Calculated properties

| Crystal | Space group | System | Theory | Remark | Result |
|---|---|---|---|---|---|
| Ta(CH₃)₃(NH₃)Cl₂(ads) → Ta(CH₃)₃(NH₂)Cl₂(ads) + H(ads) on ε-TaN(101̄1) (N termination) | - | - | harmonic transition-state theory on RPBE//rev-vdW-DF2 | a bond is so stretched that an adsorbate may be little more than its pieces; a pose with a barely broken bond is lower; the barrier may be far too high, as the path may not begin at the reactant's lowest pose; only an estimate, as no saddle converged; further bonds break past the saddle | log10 of the backward rate constant in s⁻¹ (300 °C, per site at unit coverages) -3.2 |
| Si_2Ge≡Ge• dangling bond with added O, near the SiO₂/relaxed Si₀.₅Ge₀.₅(001) interface | - | in the Si₀.₅Ge₀.₅, 0.9 Å away from interface 1 | DFT-r2SCAN | one site in one model; one charge is only metastable; a lower structure may be missing; the passivant also bonds to other atoms; its rebonding leaves an atom further out short of a bond; the same calculation in HSE06 missed its lab check | transition level above valence band of Si0.5Ge0.5 (+1/0) -0.17 eV |
| single F adatom on the Al(110) surface | - | - | RPBE | not checked against measurements | adsorption energy from the free atom (negative if bound) -5.287 eV |
| α-quartz SiO2 | P3221 | vacancy of O next to a vacancy of Si, in its lowest form at each charge | HSEsol | depends on the cell's size; not checked against measurements | lowest principal value of the elastic dipole (positive if it expands the crystal) (charge 0) -31.4 eV; middle principal value of the elastic dipole (positive if it expands the crystal) (charge 0) -7.4 eV; highest principal value of the elastic dipole (positive if it expands the crystal) (charge 0) 14.1 eV |
| m-HfO₂ | - | (Zr(Hf)–Si(Hf)) defect complex, C1-symmetric defect with net charge -1 | DFT-r2SCAN | - | mean distance from Si to 3 O neighbours (for the defect's Si) 1.679 Å; net spin moment 1 μB |
| orthorhombic Sb2Se3 | Pnma | Au on Sb's site, on the 4c site with 6 Se neighbours at a mean 2.95 Å | DFT-HSE06 | - | distance from the Au atom to its nearest neighbour, Se (charge -2) 2.47 Å; displacement of the Au atom from the lattice site (charge -2) 1.62 Å |
| an O vacancy with added 2 H near the interface of SiO2 on Si(001) (model 3) | - | 0.4 Å into the amorphous SiO2 from interface 1 | DFT-r2SCAN | one site in one model; this method missed its lab check | Si-H bond length (charge state 0) 1.470 Å; harmonic Si-H stretch wavenumber (charge state 0) 2318 cm-1; anharmonic Si-H stretch wavenumber (charge state 0) 2262 cm-1; harmonic Si-D stretch wavenumber (charge state 0) 1668 cm-1; anharmonic Si-D stretch wavenumber (charge state 0) 1639 cm-1 |
| 4-atom Pd nanocluster on bare Si-Co-Si-terminated CoSi₂(111) | - | lowest-energy structure found, unreacted with the surface | r2SCAN+rVV10 | this method missed its lab check; this method wrongly makes the bulk metal magnetic | energy per atom relative to the bulk metal -0.52 eV |
| β-Si₃N₄(0001) with NH₂ and NH coverages of 6.0 and 6.0 nm⁻² | - | band of the skeletal bend at C bonded to three C and Ru (the higher in wavenumber of 2 such; one mode per cell) at the reacting site after the step N-H* + Ru(EtCp)(dmpd) → N-Ru(EtCp)* + Hdmpd (dmpd = 2,4-dimethylpentadienyl), 1.5 nm² surface cell | DFT-PBEsol | not checked against measurements; the product may have lower forms | infrared intensity (per cell, field normal to the surface) 2.5 km/mol |
| Ru 2-atom cluster on dimerized Si(100)-(2×1) carrying a single Cl on every dimer atom | - | putative ground state, reactive adsorption included | rev-vdW-DF2 | the same calculation in r2SCAN+rVV10 missed its lab check; an atom lies within the surface; the lowest form lies wholly beneath the top layer; it reacts with the surface, and a lower structure may well be missing | binding energy per atom against isolated adatoms (positive if bound) 0.57 eV; energy per atom relative to the bulk metal 1.25 eV |
| non-crystalline In-Ga oxide of metal composition In:Ga = 1:5 | - | O atom (bonded to 3 Ga; 3.47 Å from the defect) at interstitial H (charge -1; as H on metal; nearest metals In at 1.8 Å, In at 2.0 Å, Ga at 2.8 Å, Ga at 2.8 Å and In at 3.2 Å) | HSE06 on r2SCAN geometries | such values missed their lab check; a learned potential made the glass; usually not the lowest form at this charge; includes a lasting rearrangement of the glass | quadrupole coupling C_Q of ¹⁷O 6.49 MHz |
| 3C-SiC | #216 | (B(Si)–B(C)) defect complex, 3C polytype, charge -1, spin 1/2, about C3v symmetry, nucleus: Si with 4 C at 1.88 to 1.89 Å, 4.79 Å from the atom with the most spin, mean of 3 alike | DFT-HSE06 | the isotropic part lacks core polarization | principal ²⁹Si hyperfine value (smallest in size) -0.67 MHz; principal ²⁹Si hyperfine value (middle in size) -0.78 MHz; principal ²⁹Si hyperfine value (largest in size) -2.44 MHz |
| wurtzite ZnO with Y on 4.17% of the cation sites and compensating vacancies on 2.08% of the cation sites | - | stress-free, one quasi-random Zn45Y2O48 cell, single domain | DFT-HSE06 | not checked against measurements | piezoelectric constant e33 1.27 C/m²; piezoelectric constant e31 -0.46 C/m²; piezoelectric constant e15 -0.39 C/m²; piezoelectric constant e31,f of a clamped film -1.06 C/m² |
| gas-phase ligand exchange Sc(N(CH3)2)3 + Zn(C2H5)2 → Sc(N(CH3)2)2(C2H5) + Zn(N(CH3)2)(C2H5) | - | - | collision-limit rate theory on ωB97M-V//ωB97X-D3(BJ) | not checked against measurements; no saddle was found, and the real rate may be far lower | log10 of an upper bound on the rate constant in cm³ molecule⁻¹ s⁻¹ (100 °C, high-pressure limit) -19.0; log10 of an upper bound on the rate constant in cm³ molecule⁻¹ s⁻¹ (200 °C, high-pressure limit) -16.7; log10 of an upper bound on the rate constant in cm³ molecule⁻¹ s⁻¹ (300 °C, high-pressure limit) -15.2; log10 of an upper bound on the rate constant in cm³ molecule⁻¹ s⁻¹ (400 °C, high-pressure limit) -14.2 |
| wurtzite GaN | - | (Beᵢ–P(N)) defect complex, charge +1, spin 1/2, about Cs symmetry, nucleus: N with 4 Ga at 1.93 to 1.95 Å, 2.89 Å from the atom with the most spin | DFT-HSE06 | this charge is never the stable one | principal ¹⁴N hyperfine value (smallest in size) 43.4 MHz; principal ¹⁴N hyperfine value (middle in size) 43.5 MHz; principal ¹⁴N hyperfine value (largest in size) 52.6 MHz; core-polarization part of the isotropic ¹⁴N hyperfine coupling -2.20 MHz |
| Si4O5N2 on Si(001) | - | O atom (bonded to 2 Si at 1.61 to 1.62 Å with an angle of 163°; 2.7 Å from the defect's centre; 0.6 Å into the amorphous Si4O5N2 from the interface) at a regular Si-Si bond with added O (charge 0; 0.9 Å into the Si from the interface) in a stack | PBEsol ΔSCF on HSE06 geometries | atoms' shifts narrowly missed their lab check; one small model of the interface | core-level O 1s binding-energy shift (relative to the mean line inside the amorphous Si4O5N2 without the defect) -0.72 eV; initial-state part of the O 1s shift (relative to the mean line inside the amorphous Si4O5N2 without the defect) -0.07 eV; final-state (screening) part of the O 1s shift (relative to the mean line inside the amorphous Si4O5N2 without the defect) -0.65 eV |
| N on O's site in amorphous In-Ga-Zn oxide (In:Ga:Zn = 2:1:3) | - | at an O site originally bonded to Ga at 1.86 Å, Zn at 1.95 Å, Ga at 1.95 Å | HISS | a learned potential made the glass; not checked against measurements, and a related check on crystals missed; one site in one model | transition level below conduction band (+1/-1) 0.81 eV; transition level above valence band (+1/-1) 2.31 eV |
| clean Au(111) | - | ordered monolayer of the phosphonic acid C6H2F5O3P (R-PO(OH)2 → RPO3H* + ½ H2, R = pentafluorophenyl), molecular coverage 3.43 nm⁻², 2 per periodic cell | rev-vdW-DF2 | without the herringbone reconstruction | mean number of bonds to the surface 2 per molecule; mean bond length from the molecule's O to the surface's Au 2.32 Å |
| polar orthorhombic (Pca21) Hf0.5Zr0.5O2 with La on 12.5% of the cation sites and W on 6.25% of the cation sites | - | stress-free, one quasi-random Hf13Zr13La4W2O64 cell, uniform polarization reversal with oxygen crossing the cation planes, through Pbcm | DFT-PBEsol | the same calculation in r2SCAN+rVV10 missed its lab check; real films switch at far lower fields | intrinsic coercive field from the path's steepest slope (forward) 16.4 MV/cm; intrinsic coercive field from the path's steepest slope (backward) 20.7 MV/cm |
| zinc-blende InP | - | (v(P)–S(P)) defect complex, charge +1, spin 1/2, about C1 symmetry, nucleus: S with 3 In at 2.58 to 2.61 Å, part of the defect, 6.27 Å from the atom with the most spin | DD-PBE0 on HSE06 geometries | this charge is never the stable one; the isotropic part lacks core polarization | isotropic ³³S hyperfine coupling a 25.0 MHz; axial ³³S hyperfine coupling b (A∥ = a + 2b) 1.04 MHz |
| the aqueous conversion of [Fe(C3H2O4)3]³⁻ (octahedral, sextet, ligand bound by 6 carboxyl O) to [Fe(C3H2O4)3(H2O)]³⁻ (octahedral, sextet, ligand bound by 5 carboxyl O) | - | balanced by liquid water; ligand, in any protonation state: malonate | LC-ωPBE-D3(BJ)/SMD//B3LYP-D4 with no outer waters | not checked against measurements | standard Gibbs energy change at 25 °C 34.5 kJ/mol |
| zinc-blende Si₀.₅Ge₀.₅ | - | (Oᵢ–Ga(Si)) defect complex, ordered alloy host, Cs-symmetric defect with charge -1 | RPBE at r2SCAN's lattice | - | bond length O-Si (at the defect, 64-site cell, one k-point) 1.628 Å |
| amorphous 2:3:1 indium-gallium-zinc oxide | - | O atom (bonded to 1 In and 2 Ga; to 2 In and 2 Ga without the defect; 2.29 Å from the defect) at an O vacancy holding one H (charge +1; as H on metal; the missing O was bonded to 2 In and 2 Ga; nearest metals Ga at 1.9 Å, Ga at 2.4 Å, In at 2.4 Å, In at 2.8 Å and In at 3.4 Å) | DFT-r2SCAN | not checked against measurements; a learned potential made the glass; without the cell's charged background, about 0.2 eV higher per unit of positive charge; with the core hole its sign may differ | initial-state O 1s binding-energy shift (relative to its element's mean in the defect-free film) -0.30 eV; initial-state O 1s binding-energy shift (relative to the same atom without the defect) 0.17 eV |
| (001) slab in vacuum with 6 cation layers cleaved from bulk α-PbO₂-type GeO₂ (space group Pbcn) | - | indexed using lattice parameters 4.3, 5.3 and 4.8 Å, 2×1 simulation cell, 2 HF per 46 Å² added to each of the two surfaces | r2SCAN+rVV10 | the same calculation in HSE06 missed its lab check; sensitive to the arrangement of H; the k-mesh can miss a band edge | ionisation energy (from the bulk band edge, mean of both faces) 8.61 eV |
| BPSG with an atomic ratio B:P:Si = 3:2:14 (modeled as Si₂₈B₆P₄O₇₅) | - | reaction Si-O + H2S → Si-SH + H-O of one molecule with one Si-O bond, for cleavage of one 1.6 Å bond chosen for its low final-state energy, with attack on Si bound to 4 O and the leaving-group O joining 1 B and 1 Si at 140° | transition-state theory on r2SCAN+rVV10 | not checked against measurements; the glass is a bond-switching model; no tunnelling or back reaction | log10 of the prefactor in s⁻¹ (including the zero-point term, 25 °C) 12.6; log10 of the rate constant in s⁻¹ (once the molecule is beside the bond, 400 °C) -5.9; log10 of the rate per bond in s⁻¹ (in equilibrium with the gas at 1 bar, 400 °C) -10.6; log10 of the prefactor in s⁻¹ (including the zero-point term, 400 °C) 12.0; log10 of the rate constant in s⁻¹ (once the molecule is beside the bond, 900 °C) 1.5; log10 of the rate per bond in s⁻¹ (in equilibrium with the gas at 1 bar, 900 °C) -3.9 |
| excess Pd atom in non-crystalline W₆₄B₂₀N₁₆ | - | starting positions at the largest voids, after relaxation, mean over sites | DFT-r2SCAN | not checked against measurements; a learned potential made the glass | solution energy (against bulk Pd) 0.78 eV |
| Zn_Ga at the 180° (213̄0) domain wall in wurtzite GaN | - | array of kinks spaced 2.5 cells apart on an IDB*, wall moves as the kinks move, defect of charge -1, wall area 87 Å²/defect | PBEsol on r2SCAN+rVV10 geometries | not checked against measurements; uncorrected for its images' field, which can attract the wall | binding energy to the wall (positive if they attract) 0.043 eV; size of its energy difference between the two domains 0.000 eV |
| CHF₃ on unpassivated In₀.₅Ga₀.₅As(110) | - | non-dissociative adsorption, θ = 0.69 nm⁻² | ωB97M-V//r2SCAN+rVV10 | the same calculation in r2SCAN+rVV10 missed its lab check; the alloy is an ordered stand-in | adsorption energy (negative if bound) -0.34 eV |
| reaction of the H₂PO₄⁻ anion with Si(CH₃)₃–NHSiH₃ (model compound for SiCN) that cleaves the Si–N linkage in water | - | 3 additional explicit water molecules, 1 M etchant, direct pathway without adduct formation | ωB97M-V/SMD//B3LYP-D4 | this method missed its lab check | Gibbs energy of the reactant complex relative to the separated reactants (25 °C) 18.7 kJ/mol; Gibbs energy of the transition state relative to the separated reactants (Si-O forms and Si-N breaks, 25 °C) 84.7 kJ/mol; Gibbs energy of the product complex relative to the separated reactants (25 °C) -27.8 kJ/mol |
| Ruddlesden-Popper Sr₅Ti₄O₁₃ with Ti-site Zr substitution (x = 1/2 per formula unit) | - | zero stress, C2, axes of the ideal RP cell with a ≤ b | PBEsol on r2SCAN+rVV10 geometries | not checked against measurements | mean Born effective charge of Sr along a 2.46 e; mean Born effective charge of Sr along b 2.46 e; mean Born effective charge of Sr along c 2.67 e; mean Born effective charge of Ti along a 7.03 e; mean Born effective charge of Ti along b 7.03 e; mean Born effective charge of Ti along c 6.27 e |
| interstitial H in non-crystalline Sn-Zn oxide of metal ratio Sn:Zn = 1:2 | - | mean of 3 sites, hydroxyl O bonded to 2 Sn + 1 Zn, EF = E_CBM, relative to ½H₂ | DFT-HSE06 | a learned potential made the glass; not checked against measurements | formation energy (charge +1) -0.68 eV |
| bare Mo(110) | - | band of the Si-H stretch of SiH bonded to four Mo (one mode per cell) at the reacting site after the step SiH2Cl* → SiH2* + Cl* (earlier: SiH2Cl2 dissociates at its bond to Cl), 1.1 nm² cell | r2SCAN+rVV10 | the product may have lower forms | mean length of the stretching bonds 1.488 Å; Cartesian force constant between the bond's two atoms (along the bond) 16.6 eV/Å² |